Calculations on gaseous Al(SH)2 (name: bis(sulfanyl)aluminium) with ωB97M-V//ωB97X-D3(BJ) (remark: not checked against measurements) yield an IP_vert of 7.90 eV, an ionization energy (adiabatic) of 7.04 eV, a vertical electron affinity of 1.60 eV, an adiabatic EA of 2.07 eV and a VDE (anion) of 2.39 eV.
With ωB97M-V//ωB97X-D3(BJ), we obtain for gaseous ZrCl4(PMe3) (name: tetrachloro(trimethylphosphine)zirconium) (remark: not checked against measurements) an IP_vert of 9.45 eV, an ionization energy (adiabatic) of 8.46 eV, a vertical electron affinity of 0.94 eV, an adiabatic EA of 1.42 eV and a VDE (anion) of 1.77 eV.
Calculations on gaseous SiCl2(OtBu) (name: (tert-butoxo)dichlorosilicon) with r²SCAN-D4//ωB97X-D3(BJ) (remark: not checked against measurements) yield an IP_vert of 8.29 eV, an ionization energy (adiabatic) of 7.04 eV, a vertical electron affinity of 1.09 eV, an adiabatic EA of 2.20 eV and a VDE (anion) of 3.14 eV.
Calculations on gaseous IrCp(CO)(PH3) (name: carbonyl(cyclopentadienyl)(phosphine)iridium) with r²SCAN-D4//ωB97X-D3(BJ) (remark: not checked against measurements) yield an IP_vert of 6.88 eV and an ionization energy (adiabatic) of 6.69 eV.
With r²SCAN-D4//ωB97X-D3(BJ), we obtain for gaseous GaMe(NH2) (name: amido(methyl)gallium) (remark: not checked against measurements) an IP_vert of 7.59 eV, an ionization energy (adiabatic) of 6.37 eV, a vertical electron affinity of 0.65 eV, an adiabatic EA of 1.07 eV and a VDE (anion) of 1.35 eV.
With CCSD(T)//ωB97X-D3(BJ), we obtain for gaseous SiH(OEt)2 (name: diethoxohydridosilicon) (remark: not checked against measurements) an IP_vert of 7.50 eV, an ionization energy (adiabatic) of 6.14 eV, a vertical electron affinity of 0.45 eV, an adiabatic EA of 1.35 eV and a VDE (anion) of 2.09 eV.
With r²SCAN-D4//ωB97X-D3(BJ), we obtain for gaseous MoO2EtCl (name: chloro(ethyl)dioxomolybdenum) (remark: not checked against measurements) an IP_vert of 10.28 eV, an ionization energy (adiabatic) of 9.65 eV, a vertical electron affinity of 1.24 eV, an adiabatic EA of 1.96 eV and a VDE (anion) of 2.33 eV.
Calculations on gaseous HOI (name: hypoiodous acid) with PBE0-D3(BJ)//ωB97X-D3(BJ) (remark: not checked against measurements) yield an IP_vert of 9.70 eV, an ionization energy (adiabatic) of 9.63 eV, a vertical electron affinity of 0.68 eV, an adiabatic EA of 1.73 eV and a VDE (anion) of 2.99 eV.
With r²SCAN-D4//ωB97X-D3(BJ), we obtain for gaseous Al(SiH3)Cl (name: chloro(silyl)aluminium) (remark: not checked against measurements) an IP_vert of 7.74 eV, an ionization energy (adiabatic) of 6.94 eV, a vertical electron affinity of 1.21 eV, an adiabatic EA of 1.69 eV and a VDE (anion) of 2.02 eV.
With ωB97M-V//ωB97X-D3(BJ), we obtain for gaseous TiCl3(NH2) (name: amidotrichlorotitanium) (remark: not checked against measurements) an IP_vert of 10.54 eV, an ionization energy (adiabatic) of 9.87 eV, a vertical electron affinity of 1.87 eV, an adiabatic EA of 2.45 eV and a VDE (anion) of 2.91 eV.
Calculations on gaseous Hguan (name: N,N'-diisopropyl-N'',N''-dimethylguanidine) with B2GP-PLYP-D3(BJ)//ωB97X-D3(BJ) yield an IP_vert of 7.99 eV and an ionization energy (adiabatic) of 7.14 eV.
Calculations on gaseous ICl (name: iodine monochloride) with ωB97M-V//ωB97X-D3(BJ) (remark: not checked against measurements) yield an IP_vert of 9.99 eV, an ionization energy (adiabatic) of 9.95 eV, a vertical electron affinity of 1.25 eV, an adiabatic EA of 2.49 eV and a VDE (anion) of 3.54 eV.
With ωB97M-V//ωB97X-D3(BJ), we obtain for gaseous B(CH2tBu)Cl2 (name: dichloro(neopentyl)borane) an IP_vert of 10.71 eV and an ionization energy (adiabatic) of 9.87 eV.
Calculations on gaseous MoO2ClBr (name: bromochlorodioxomolybdenum) with B2GP-PLYP-D3(BJ)//ωB97X-D3(BJ) (remark: not checked against measurements) yield an IP_vert of 11.39 eV, an ionization energy (adiabatic) of 11.11 eV, a vertical electron affinity of 1.69 eV, an adiabatic EA of 2.41 eV and a VDE (anion) of 2.72 eV.
Calculations on gaseous Au(PMe3) (name: (trimethylphosphine)gold) with B2GP-PLYP-D3(BJ)//ωB97X-D3(BJ) (remark: not checked against measurements) yield an IP_vert of 5.77 eV, an ionization energy (adiabatic) of 5.55 eV, an adiabatic electron affinity (optimised anion fragmented but still loosely held together) of 1.15 eV and a VDE (anion optimizes to a loose complex of fragments) of 2.41 eV.
Calculations on gaseous BMe2(iPr) (name: isopropyldimethylborane) with ωB97M-V//ωB97X-D3(BJ) yield an IP_vert of 9.95 eV and an ionization energy (adiabatic) of 8.90 eV.
Calculations on gaseous SiH2MeCl (name: chloro(methyl)silane) with ωB97M-V//ωB97X-D3(BJ) (remark: not checked against measurements) yield an IP_vert of 11.15 eV and an ionization energy (adiabatic) of 10.46 eV.
With r²SCAN-D4//ωB97X-D3(BJ), we obtain for gaseous TiCp(NH2)3 (name: triamido(cyclopentadienyl)titanium) (remark: not checked against measurements) an IP_vert of 7.90 eV, an adiabatic ionisation potential (AIP) for forming the rearranged cation of 7.76 eV, an adiabatic EA of 0.07 eV and a VDE (anion) of 0.53 eV.
Calculations on gaseous AlO(OH) (name: hydroxooxoaluminium) with ωB97M-V//ωB97X-D3(BJ) (remark: not checked against measurements) yield an IP_vert of 9.89 eV, an ionization energy (adiabatic) of 9.60 eV, a vertical electron affinity of 0.71 eV, an adiabatic EA of 1.15 eV and a VDE (anion) of 2.02 eV.
With B2GP-PLYP-D3(BJ)//ωB97X-D3(BJ), we obtain for gaseous Co(CO)(NO)(PH3) (name: carbonyl(nitrosyl)(phosphine)cobalt) (remark: not checked against measurements; an electronic state is unsure; not a one-electron transition, so may not be a spectrum's first strong band) an IP_vert of 7.89 eV.
With B2GP-PLYP-D3(BJ)//ωB97X-D3(BJ), we obtain for gaseous RhClBr2 (name: dibromochlororhodium) (remark: not checked against measurements; a ground state's spin is unsure; spin-contaminated; an electronic state is unsure) an IP_vert of 10.01 eV.
Calculations on gaseous ZrCl(NMe2) (name: chloro(dimethylamido)zirconium) with B2GP-PLYP-D3(BJ)//ωB97X-D3(BJ) (remark: not checked against measurements; a ground state's spin is unsure) yield an IP_vert of 6.39 eV, an ionization energy (adiabatic) of 6.12 eV, a vertical electron affinity of 0.73 eV and an adiabatic EA of 0.84 eV.
With B2GP-PLYP-D3(BJ)//ωB97X-D3(BJ), we obtain for gaseous TaH (name: tantalum monohydride) (remark: not checked against measurements; includes a large, rough spin-orbit shift; a ground state's spin is unsure) an IP_vert of 7.22 eV and an ionization energy (adiabatic) of 7.22 eV.
With PBE0-D3(BJ)//ωB97X-D3(BJ), we obtain for gaseous Sc(NCO)3 (name: tris(isocyanato)scandium) (remark: not checked against measurements) an IP_vert of 10.25 eV, an ionization energy (adiabatic) of 10.16 eV, a vertical electron affinity of 1.60 eV, an adiabatic EA of 1.89 eV and a VDE (anion) of 2.36 eV.
With CCSD(T)//ωB97X-D3(BJ), we obtain for gaseous AlMe2(O2CH) (name: (formato)dimethylaluminium) (remark: not checked against measurements) an IP_vert of 10.09 eV and an ionization energy (adiabatic) of 9.17 eV.
Calculations on gaseous Al(OH)2 (name: dihydroxoaluminium) with r²SCAN-D4//ωB97X-D3(BJ) (remark: not checked against measurements) yield an IP_vert of 8.27 eV, a vertical electron affinity of 0.96 eV, an adiabatic EA of 1.22 eV and a VDE (anion) of 1.58 eV.
Calculations on gaseous Hf(OH)2 (name: dihydroxohafnium) with CCSD(T)//ωB97X-D3(BJ) (remark: not checked against measurements) yield an IP_vert of 7.08 eV, an ionization energy (adiabatic) of 6.73 eV, an adiabatic EA of 0.15 eV and a VDE (anion) of 0.31 eV.
With PBE0-D3(BJ)//ωB97X-D3(BJ), we obtain for gaseous Ir(CO)3(NO) (name: tricarbonyl(nitrosyl)iridium) (remark: not checked against measurements) an IP_vert of 8.98 eV, an ionization energy (adiabatic) of 8.20 eV, a vertical electron affinity of 0.58 eV, an adiabatic EA of 1.57 eV and a VDE (anion) of 2.52 eV.
Calculations on gaseous GaCl2(Me-amd) (name: dichloro(N,N'-dimethylacetamidinato)gallium) with PBE0-D3(BJ)//ωB97X-D3(BJ) (remark: not checked against measurements) yield an IP_vert of 8.43 eV, an ionization energy (adiabatic) of 8.07 eV, an electron affinity (adiabatic, anion rearranged) of 0.38 eV and a VDE of the anion after isomerisation of 2.99 eV.
With CCSD(T)//ωB97X-D3(BJ), we obtain for gaseous Ge(OMe)3 (name: trimethoxogermanium) (remark: not checked against measurements) an IP_vert of 8.18 eV, an ionization energy (adiabatic) of 6.96 eV, a vertical electron affinity of 1.64 eV, an adiabatic EA of 2.57 eV and a VDE (anion) of 3.43 eV.
With ωB97M-V//ωB97X-D3(BJ), we obtain for gaseous Ir(CO)(PMe3) (name: carbonyl(trimethylphosphine)iridium) (remark: not checked against measurements) an IP_vert of 7.14 eV and a VDE (anion) of 1.43 eV.
With PBE0-D3(BJ)//ωB97X-D3(BJ), we obtain for gaseous Zn(tBu)2 (name: bis(tert-butyl)zinc) an IP_vert of 7.55 eV.